DFT results

With r2SCAN-D4/SMD//B3LYP-D4, we obtain for the hydrolytic cleavage of the Ge-Ge bond of GeH(OH)2-GeH3 in liquid water (cluster model for Ge) (3 further explicit waters, in pure water, direct path with no adduct) (remark: this method missed its lab check) a ΔG of the reactant complex vs. separated reactants (25 °C) of 7.9 kJ/mol, a G_TS1 − ΣG(isolated reactants) at 25 °C (forming Ge–O and breaking Ge–Ge with H transfer) of 132.5 kJ/mol, a free energy at 25 °C of the bond-cleaved intermediate with a new group on the centre, relative to the isolated reactants of 123.0 kJ/mol, a relative Gibbs energy of TS2 (2 H transfers, 25 °C, separated reactants = 0) of 120.0 kJ/mol and a G_rel of the product complex (25 °C, reference: infinitely separated reactants) of 6.2 kJ/mol. Calculations on the aqueous cleavage of the Al-O bond of Al(OH)2(H2O)-OAl(OH)2(H2O) (a cluster model of Al2O3) by oxalic acid (3 further explicit waters, etchant at 1 mol/L, a path on which the metal first binds the new group) with ωB97M-V/SMD//B3LYP-D4 (remark: this method missed its lab check; includes the metal's uptake of water; the metal may hold too few waters; forms with a further bridge, which can be much lower, were left out) yield a ΔG of the reactant complex vs. separated reactants (25 °C) of -5.4 kJ/mol, a free energy of TS1 with respect to the isolated reactants at 25 °C (Al–O formation with 2 H transfers) of 13.3 kJ/mol, a ΔG(INT1) at 25 °C relative to separated reactants (scissile bond intact, incoming non-water ligand coordinated to the metal) of -39.1 kJ/mol, a Gibbs free energy of the second intermediate (bond intact, new non-water ligand on the metal) relative to the separated reactants at 25 °C of -107.0 kJ/mol, a G_rel of the 3rd TS (Al-O bond-breaking step, T = 25 °C, zero at isolated reactants) of -28.3 kJ/mol and a G_rel of the product complex (25 °C, reference: infinitely separated reactants) of -62.3 kJ/mol. Calculations on the oxidation of the silicon–hydrogen bond of Si(OH)3-H with H2O2 in aqueous medium (3 further explicit waters, etchant at 1 mol/L, multistep oxidation) with DLPNO-CCSD(T)/CBS//B3LYP-D4 plus ωB97M-V/SMD solvation (remark: this method missed its lab check) yield a ΔG of the reactant complex vs. separated reactants (25 °C) of 22.6 kJ/mol, a free energy of TS1 (Si–O formation with H transfer) relative to the isolated reactants at 25 °C of 84.9 kJ/mol, a free energy ΔG of the reaction intermediate referenced to infinitely separated reactants (adduct, 25 °C) of 83.1 kJ/mol, a TS2 free energy relative to the sum of the isolated reactants (H-O forms as Si-H and O-O break with H transfer, T = 25 °C) of 126.2 kJ/mol and a G_rel of the product complex (25 °C, reference: infinitely separated reactants) of -441.7 kJ/mol. Calculations on the aqueous cleavage of the Ga-O bond of Ga(OH)2(H2O)-OIn(OH)2(H2O) (a cluster model of an oxide of In, Ga, Zn or Sn, such as IGZO or ITO) by F⁻ (3 further explicit waters, etchant at 1 mol/L, a path on which the metal first binds the new group) with ωB97M-V/SMD//B3LYP-D4 (remark: this method missed its lab check; includes the metal's uptake of water; the metal may hold too few waters; forms with a further bridge, which can be much lower, were left out) yield a ΔG of the reactant complex vs. separated reactants (25 °C) of -22.1 kJ/mol, a G_rel of the 1st TS (forming Ga–F bond, 25 °C, zero at separated reactants) of 3.9 kJ/mol, a ΔG of the intermediate vs. separated reactants (bond intact, new ligand other than H2O on the metal, 25 °C) of -24.0 kJ/mol, a Gibbs free energy change ΔG on going from the separated reactants to the second TS (Ga–O scission) at 25 °C of -3.9 kJ/mol and a G_rel of the product complex (25 °C, reference: infinitely separated reactants) of -11.2 kJ/mol. With LC-ωPBE-D3(BJ)/SMD//B3LYP-D4, we obtain for aqueous hydrolysis of the silicon–nitrogen bond by H2O in silicon nitride modeled as the Si(NH2)(OH)2-NH2 cluster (3 further explicit waters, in pure water, associative path) (remark: this method missed its lab check) a ΔG of the reactant complex vs. separated reactants (25 °C) of 7.2 kJ/mol, a G_rel of the 1st TS (forming Si–O bond, 25 °C, zero at separated reactants) of 53.6 kJ/mol, a Gibbs free energy of the first intermediate (adduct) relative to the separated reactants at 25 °C of 50.9 kJ/mol, a G_rel of the 2nd TS (H transfer, 25 °C, reference: reactants at infinite separation) of 54.9 kJ/mol, a Gibbs free energy change from the separated reactants to the second intermediate, an adduct, at 25 °C of 52.5 kJ/mol and a Gibbs energy of the third reaction intermediate (adduct) minus the summed Gibbs energies of the individual reactants at 25 °C of -7.6 kJ/mol. With PBE0-D3(BJ)/SMD//B3LYP-D4, we obtain for the aqueous cleavage of the Si-O bond of Si(C(CH3)3)(OH)2-OSiH3 (a cluster model of a low-k film or a silane's monolayer) by OH⁻ (3 further explicit waters, etchant at 1 mol/L, associative path) (remark: this method missed its lab check) a ΔG of the reactant complex vs. separated reactants (25 °C) of -12.8 kJ/mol, a G_rel of the 1st TS (forming Si–O bond, 25 °C, zero at separated reactants) of 68.8 kJ/mol, a free energy ΔG of the reaction intermediate referenced to infinitely separated reactants (adduct, 25 °C) of 48.0 kJ/mol, a Gibbs free energy change ΔG on going from the separated reactants to the second TS (Si–O scission) at 25 °C of 60.4 kJ/mol and a G_rel of the product complex (25 °C, reference: infinitely separated reactants) of -10.5 kJ/mol. With r2SCAN-D4/SMD//B3LYP-D4, we obtain for the wet-etch reaction in which liquid water breaks the Si-Si bond of silicon modeled as a SiF3-Si(SiH3)3 cluster (3 further explicit waters, in pure water, associative path) (remark: this method missed its lab check) a ΔG of the reactant complex vs. separated reactants (25 °C) of 19.9 kJ/mol, a free energy of TS1 (Si–O formation with H transfer) relative to the isolated reactants at 25 °C of 45.8 kJ/mol, a Gibbs free energy of the first intermediate (adduct) relative to the separated reactants at 25 °C of 2.0 kJ/mol, a free energy of the second transition state (Si–Si bond breaking) with respect to the isolated reactants at 25 °C of 60.9 kJ/mol, a ΔG of the second intermediate vs. separated reactants (bond broken, new group bound to the center, 25 °C) of 37.0 kJ/mol and a free energy of the third transition state (3 hydrogen transfers) relative to the isolated reactants at 25 °C of 36.2 kJ/mol. With ωB97M-V/SMD//B3LYP-D4, we obtain for the aqueous cleavage of the Si-N bond of SiF3-N(SiH3)2 (a cluster model of silicon nitride) by water (helped by HF) (3 further explicit waters, etchant at 1 mol/L, associative path) (remark: this method missed its lab check) a ΔG of the reactant complex vs. separated reactants (25 °C) of 29.6 kJ/mol, a free energy of TS1 (Si–F formation with H transfer) relative to the isolated reactants at 25 °C of 31.6 kJ/mol, a Gibbs free energy of the first intermediate (adduct) relative to the separated reactants at 25 °C of -8.9 kJ/mol, a G_rel of the 2nd TS (H transfer, 25 °C, reference: reactants at infinite separation) of 21.4 kJ/mol, a Gibbs free energy change from the separated reactants to the second intermediate, an adduct, at 25 °C of 6.3 kJ/mol and a free-energy change at 25 °C on going from the isolated reactants to the third transition state (formation of the Si-O bond) of 13.1 kJ/mol. Calculations on the reaction in which HO2⁻ in water oxidizes the silicon–silicon bond of the Si model cluster SiH(SiH3)(OH)-SiH3 (3 further explicit waters, etchant at 1 mol/L, multistep oxidation) with r2SCAN-D4/SMD//B3LYP-D4 (remark: this method missed its lab check) yield a ΔG of the reactant complex vs. separated reactants (25 °C) of -19.5 kJ/mol, a G_rel of the 1st TS (forming Si–O bond, 25 °C, zero at separated reactants) of 13.5 kJ/mol, a free energy ΔG of the reaction intermediate referenced to infinitely separated reactants (adduct, 25 °C) of -2.8 kJ/mol, a ΔG‡ of TS2 for Si–O formation with Si–Si cleavage, O–O cleavage and H transfer at 25 °C, measured from the separated reactants of -13.5 kJ/mol and a G_rel of the product complex (25 °C, reference: infinitely separated reactants) of -533.3 kJ/mol. Calculations on the aqueous cleavage of the Ge-H bond of GeH(GeH3)2-H (a cluster model of germanium) by HF with acetic acid (3 further explicit waters, etchant at 1 mol/L, its parts already together, direct path with no adduct) with ωB97M-V/SMD//B3LYP-D4 (remark: this method missed its lab check) yield a ΔG of the reactant complex vs. separated reactants (25 °C) of 21.5 kJ/mol, a free energy barrier measured from the isolated reactants at 25 °C for forming Ge–F and breaking Ge–H with 5 H transfers of 134.9 kJ/mol and a G_rel of the product complex (25 °C, reference: infinitely separated reactants) of 9.3 kJ/mol. Calculations on the aqueous-phase reaction of F⁻ with SiH3–OSiH3 (HSQ cluster model) that breaks the Si–O bond (3 further explicit waters, etchant at 1 mol/L, associative path) with r2SCAN-D4/SMD//B3LYP-D4 (remark: this method missed its lab check) yield a ΔG of the reactant complex vs. separated reactants (25 °C) of 37.1 kJ/mol, a free energy ΔG of the reaction intermediate referenced to infinitely separated reactants (adduct, 25 °C) of 21.7 kJ/mol and a G_rel of the product complex (25 °C, reference: infinitely separated reactants) of 37.7 kJ/mol. With LC-ωPBE-D3(BJ)/SMD//B3LYP-D4, we obtain for the reaction of H3PO4(aq) with the low-k SiOCH model cluster Si(CH3)2F-OSiH3 that cleaves the Si–O bond (3 further explicit waters, etchant at 1 mol/L, associative path) (remark: this method missed its lab check) a ΔG of the reactant complex vs. separated reactants (25 °C) of 28.2 kJ/mol, a free energy ΔG of the reaction intermediate referenced to infinitely separated reactants (adduct, 25 °C) of 76.9 kJ/mol, a ΔG(separated reactants → TS2) for Si–O bond cleavage with 3 transfers of H at 25 °C of 86.0 kJ/mol and a G_rel of the product complex (25 °C, reference: infinitely separated reactants) of 23.0 kJ/mol. With ωB97M-V/SMD//B3LYP-D4, we obtain for the aqueous cleavage of the Zn-O bond of Zn(OH)(H2O)2-OGa(OH)2(H2O) (a cluster model of an oxide of In, Ga, Zn or Sn, such as IGZO or ITO) by oxalic acid (3 further explicit waters, etchant at 1 mol/L, a path on which the metal first binds the new group) (remark: this method missed its lab check; includes the metal's uptake of water; the metal may hold too few waters; forms with a further bridge, which can be much lower, were left out) a ΔG of the reactant complex vs. separated reactants (25 °C) of -44.5 kJ/mol, a G_rel of the 1st TS (forming Zn–O bond, 25 °C, zero at separated reactants) of -36.2 kJ/mol, a ΔG(INT1) at 25 °C relative to separated reactants (scissile bond intact, incoming non-water ligand coordinated to the metal) of -64.3 kJ/mol, a ΔG_TS2 relative to the free reactants (Zn-O bond forming, T = 25 °C) of -45.9 kJ/mol, a Gibbs free energy of the second intermediate (bond intact, new non-water ligand on the metal) relative to the separated reactants at 25 °C of -64.2 kJ/mol and a Gibbs free energy of the third intermediate (bond intact, new non-water ligand on the metal) relative to the separated reactants at 25 °C of -75.1 kJ/mol. With PBE0-D3(BJ)/SMD//B3LYP-D4, we obtain for HF-induced splitting of In(OH)F(H2O)-OIn(OH)2(H2O) (In2O3 model cluster) at its In–O bond with H3O⁺ as co-reactant under aqueous conditions (3 further explicit waters, etchant at 1 mol/L, its parts already together, a path on which the metal first binds the new group) (remark: this method missed its lab check; includes the metal's uptake of water; the metal may hold too few waters; forms with a further bridge, which can be much lower, were left out) a ΔG of the reactant complex vs. separated reactants (25 °C) of -95.4 kJ/mol, a G_rel of the 1st TS (forming In–F bond, 25 °C, zero at separated reactants) of -78.0 kJ/mol, a ΔG of the intermediate vs. separated reactants (bond intact, new ligand other than H2O on the metal, 25 °C) of -115.5 kJ/mol, a Gibbs free energy change ΔG on going from the separated reactants to the second TS (In–O scission) at 25 °C of -75.7 kJ/mol and a G_rel of the product complex (25 °C, reference: infinitely separated reactants) of -87.9 kJ/mol. With PBE0-D3(BJ)/SMD//B3LYP-D4, we obtain for F⁻ attack on Si(OH)3-CH2SiH3 (a cluster representing SiC or SiCO) with Si–C cleavage in water (2 further explicit waters, etchant at 1 mol/L, associative path) (remark: this method missed its lab check) a ΔG of the reactant complex vs. separated reactants (25 °C) of -3.2 kJ/mol, a G_rel of the 1st TS (forming Si–F bond, 25 °C, zero at separated reactants) of 41.6 kJ/mol, a free energy ΔG of the reaction intermediate referenced to infinitely separated reactants (adduct, 25 °C) of 32.2 kJ/mol, a Gibbs free energy of TS2 (Si–C bond cleavage with H transfer) relative to the separated reactants at 25 °C of 117.3 kJ/mol and a G_rel of the product complex (25 °C, reference: infinitely separated reactants) of -55.7 kJ/mol. Calculations on the aqueous cleavage of the Si-H bond of Si(SiH3)(CH3)(OH)-H (a cluster model of silicon with carbon) by water (3 further explicit waters, in pure water, associative path) with ωB97M-V/C-PCM//B3LYP-D4 (remark: this method missed its lab check) yield a ΔG of the reactant complex vs. separated reactants (25 °C) of 14.7 kJ/mol, a free energy ΔG of the reaction intermediate referenced to infinitely separated reactants (adduct, 25 °C) of 116.0 kJ/mol, a G_TS2 − ΣG(isolated reactants) at 25 °C (cleavage of the Si–H bond accompanied by 2 H transfers) of 132.6 kJ/mol and a G_rel of the product complex (25 °C, reference: infinitely separated reactants) of -72.6 kJ/mol. With r2SCAN-D4/SMD//B3LYP-D4, we obtain for the aqueous cleavage of the Si-H bond of Si(OSiH3)2(SiH3)-H (a cluster model of silicon's native oxide) by HF2⁻ (3 further explicit waters, etchant at 1 mol/L, associative path) (remark: this method missed its lab check) a ΔG of the reactant complex vs. separated reactants (25 °C) of 31.3 kJ/mol, a free energy of TS1 (Si–O formation with H transfer) relative to the isolated reactants at 25 °C of 74.2 kJ/mol, a Gibbs free energy of the first intermediate (adduct) relative to the separated reactants at 25 °C of 69.4 kJ/mol, a Gibbs energy of the second transition state relative to the separated reactants (Si-F forms, Si-O breaks and H transfer, 25 °C) of 100.3 kJ/mol, a Gibbs free energy change from the separated reactants to the second intermediate, an adduct, at 25 °C of 30.8 kJ/mol and a Gibbs energy of the third transition state relative to the separated reactants (Si-H breaks and H transfer, 25 °C) of 48.2 kJ/mol. With r2SCAN-D4/SMD//B3LYP-D4, we obtain for the Si–Sn oxidation reaction between HO2⁻ and the SiH2(OH)–SnH3 molecular cluster model of SiGeSn in aqueous solution (3 further explicit waters, etchant at 1 mol/L, multistep oxidation) (remark: this method missed its lab check) a ΔG of the reactant complex vs. separated reactants (25 °C) of -19.0 kJ/mol, a G_rel of the 1st TS (forming Si–O bond, 25 °C, zero at separated reactants) of 16.9 kJ/mol, a Gibbs free energy of the first intermediate (adduct) relative to the separated reactants at 25 °C of -10.0 kJ/mol, a Gibbs free energy change ΔG on going from the separated reactants to the second TS (Si–Sn scission) at 25 °C of -7.0 kJ/mol, a ΔG of the second intermediate vs. separated reactants (bond broken, new group bound to the center, 25 °C) of -52.6 kJ/mol and a Gibbs energy of the third transition state relative to the separated reactants (Sn-O forms and O-O breaks, 25 °C) of -42.6 kJ/mol. With r2SCAN-D4/SMD//B3LYP-D4, we obtain for aqueous Si-O scission with NH2O⁻ as the etching species (Si(OH)2F-OSi(OH)3 cluster for SiO2) (3 further explicit waters, etchant at 1 mol/L, associative path) (remark: this method missed its lab check) a ΔG of the reactant complex vs. separated reactants (25 °C) of -53.7 kJ/mol, a free energy of TS1 (Si–O formation with H transfer) relative to the isolated reactants at 25 °C of -24.9 kJ/mol, a free energy ΔG of the reaction intermediate referenced to infinitely separated reactants (adduct, 25 °C) of -45.6 kJ/mol, a Gibbs free energy change ΔG on going from the separated reactants to the second TS (Si–O scission) at 25 °C of 10.6 kJ/mol and a G_rel of the product complex (25 °C, reference: infinitely separated reactants) of -31.8 kJ/mol. Calculations on the aqueous oxidation of the Si-Ge bond of SiH2(GeH3)-GeH3 (a cluster model of SiGe) by H2O2 with H3O⁺ (3 further explicit waters, etchant at 1 mol/L, its parts already together, one-step oxidation) with LC-ωPBE-D3(BJ)/SMD//B3LYP-D4 (remark: this method missed its lab check) yield a ΔG of the reactant complex vs. separated reactants (25 °C) of 17.1 kJ/mol, a Gibbs energy of the transition state relative to the separated reactants (Si-O forms, Ge-O forms, Si-Ge breaks, O-O breaks and 2 H transfers, 25 °C) of 149.2 kJ/mol and a G_rel of the product complex (25 °C, reference: infinitely separated reactants) of -411.0 kJ/mol. Calculations on Ge–Ge scission by F⁻ in aqueous media (germanium modeled as the GeH(GeH3)(OH)–GeH3 cluster) (3 further explicit waters, etchant at 1 mol/L, direct path with no adduct) with r2SCAN-D4/SMD//B3LYP-D4 (remark: this method missed its lab check) yield a ΔG of the reactant complex vs. separated reactants (25 °C) of 23.5 kJ/mol, a ΔG(TS1) vs. separated reactants (Ge-F forms, Ge-Ge breaks, 25 °C) of 112.9 kJ/mol, a free energy at 25 °C of the bond-cleaved intermediate with a new group on the centre, relative to the isolated reactants of 104.3 kJ/mol, a G_rel of the 2nd TS (H transfer, 25 °C, reference: reactants at infinite separation) of 109.9 kJ/mol and a G_rel of the product complex (25 °C, reference: infinitely separated reactants) of 45.8 kJ/mol. With r2SCAN-D4/SMD//B3LYP-D4, we obtain for the aqueous cleavage of the B-O bond of [BF3-OH]⁻ by HF with H3O⁺ (3 further explicit waters, etchant at 1 mol/L, its parts already together, direct path with no adduct) (remark: this method missed its lab check) a ΔG of the reactant complex vs. separated reactants (25 °C) of -4.7 kJ/mol, a transition-state free energy relative to infinitely separated reactants at 25 °C (B–F bond forms as B–O bond breaks, with H transfer) of 78.3 kJ/mol and a G_rel of the product complex (25 °C, reference: infinitely separated reactants) of -26.4 kJ/mol. Calculations on the aqueous cleavage of the Si-Si bond of SiH3-SiH3 (a cluster model of silicon) by water (helped by HF) (3 further explicit waters, etchant at 1 mol/L, direct path with no adduct) with ωB97M-V/C-PCM//B3LYP-D4 (remark: this method missed its lab check) yield a ΔG of the reactant complex vs. separated reactants (25 °C) of 33.5 kJ/mol, a Gibbs energy at 25 °C of the activated complex (forming Si···O, breaking Si···Si, transfer of 5 H) minus that of the isolated reactants of 147.5 kJ/mol and a G_rel of the product complex (25 °C, reference: infinitely separated reactants) of -47.5 kJ/mol. Calculations on the oxidation of the silicon–hydrogen bond of Si(OH)F2-H with H2O2 in aqueous medium (3 further explicit waters, etchant at 1 mol/L, multistep oxidation) with PBE0-D3(BJ)/SMD//B3LYP-D4 (remark: this method missed its lab check) yield a ΔG of the reactant complex vs. separated reactants (25 °C) of 18.9 kJ/mol, a free energy ΔG of the reaction intermediate referenced to infinitely separated reactants (adduct, 25 °C) of 38.1 kJ/mol, a TS2 free energy relative to the sum of the isolated reactants (H-O forms as Si-H and O-O break with H transfer, T = 25 °C) of 79.9 kJ/mol and a G_rel of the product complex (25 °C, reference: infinitely separated reactants) of -437.4 kJ/mol.